First-principles data

## Ba<sub>4</sub>P<sub>2</sub>S (I-42d)
r²SCAN+rVV10 results
magnetic moment: 0.00 μB per atom

## LaBN2 (R-3c)
r²SCAN+rVV10 results
magnetic moment: 0.00 μB per atom

## LaZn3As3 (R-3)
r2SCAN meta-GGA results
magnetic moment: 0.00 μB per atom

## Pt<sub>4</sub>Br<sub>5</sub>F<sub>11</sub> (P1)
r²SCAN+rVV10 results
magnetic moment: 0.00 μB per atom

## Pd<sub>14</sub>Y<sub>4</sub>La (P-1)
r2SCAN meta-GGA results
magnetic moment: 0.00 μB per atom

## MoZnTeO<sub>6</sub> (P2<sub>1</sub>2<sub>1</sub>2)
r²SCAN+rVV10 results
magnetic moment: 0.00 μB per atom

## ZrTe<sub>3</sub>O<sub>8</sub> (Ia-3)
HSE06 hybrid DFT results
magnetic moment: 0.00 μB per atom

## SrNaSb (P-62m)
r²SCAN+rVV10 results
magnetic moment: 0.00 μB per atom

## alpha-germanium monosulfide
rev-vdW-DF2 results
magnetic moment: 0.00 μB per atom

## GaSiAsTe<sub>2</sub> (Cc)
HSE06 hybrid DFT results
magnetic moment: 0.00 μB per atom

## Mo<sub>3</sub>CaSe<sub>4</sub> (P-1)
r2SCAN meta-GGA results
magnetic moment: 0.00 μB per atom

## Mg<sub>4</sub>TeSe<sub>3</sub> (R-3m)
r²SCAN+rVV10 results
magnetic moment: 0.00 μB per atom

## AlNiPt<sub>2</sub> (P4/mmm)
r²SCAN+rVV10 results
magnetic moment: 0.21 μB per atom

## Al<sub>2</sub>Ir<sub>2</sub>Si (P-3m1)
r2SCAN meta-GGA results
magnetic moment: 0.00 μB per atom

## 3R-molybdenum disulfide
r²SCAN+rVV10 results
magnetic moment: 0.00 μB per atom

## InGeAsO<sub>6</sub> (P312)
HSE06 hybrid DFT results
magnetic moment: 0.00 μB per atom

## SrB<sub>5</sub>C<sub>2</sub>N<sub>2</sub>H<sub>3</sub> (Pc)
HSE06 hybrid DFT results
magnetic moment: 0.00 μB per atom

## Ni<sub>12</sub>Ge<sub>4</sub>BTe<sub>7</sub> (R3m)
r2SCAN meta-GGA results
magnetic moment: 0.00 μB per atom

## Mg15Zn16Al2Si31P64 (C2)
LAK results
magnetic moment: 0.00 μB per atom

## W<sub>7</sub>Bi<sub>8</sub>Se<sub>6</sub>S<sub>20</sub> (P3)
r²SCAN+rVV10 results
magnetic moment: 0.00 μB per atom

## Pt<sub>7</sub>Re (Fm-3m)
r2SCAN meta-GGA results
magnetic moment: 0.29 μB per atom

## Rb<sub>2</sub>WO<sub>4</sub> (rubidium tungstate) (C2/m)
r2SCAN meta-GGA results
magnetic moment: 0.00 μB per atom

## InMg<sub>5</sub>Sb<sub>4</sub> (P-3m1)
MS2 results
magnetic moment: 0.00 μB per atom

## GaCuTeSe (Cc)
r²SCAN+rVV10 results
magnetic moment: 0.00 μB per atom